First-principles data

With DFT-r2SCAN, we obtain for the (015) face of Ta3W [Immm] a surface formation energy of 3.05 J/m².
Calculations on the (01-12) surface of CsBaBr3 [R3c] with r²SCAN+rVV10 yield a surface formation energy of 0.23 J/m².
Calculations on the (102) surface of CuGaSeS [I212121] with DFT-r2SCAN yield a surface formation energy of 0.52 J/m².
With DFT-r2SCAN, we obtain for the (112) surface of LaGa2Al2 [I4/mmm] a surface formation energy of 0.80 J/m².
Calculations on the (011) face of Cd3AsCl3 [Pnma] with r²SCAN+rVV10 yield a surface formation energy of 0.46 J/m².
Calculations on the (11-23) face of MgCu2 [P6_3/mmc] with DFT-r2SCAN yield a surface formation energy of 1.45 J/m².
Calculations on the (210) face of Mg2Hg [Pnma] with r²SCAN+rVV10 yield a surface formation energy of 0.81 J/m².
Calculations on the (010) face of ordered Mg0.125Zn0.875O [Cm] with DFT-r2SCAN yield a surface formation energy of 1.68 J/m².
With r²SCAN+rVV10, we obtain for the (120) face of V5Cr [Cmmm] a surface formation energy of 2.96 J/m².
Calculations on the (010) face of Ga5As3Te3 [Pc] with r²SCAN+rVV10 yield a surface formation energy of 0.52 J/m².
Calculations on the (01-15) face of La4SiO2 [R-3m] with r²SCAN+rVV10 yield a surface formation energy of 0.77 J/m².
Calculations on the (111) face of Sr5Hg2 [C2/c] with DFT-r2SCAN yield a surface formation energy of 0.45 J/m².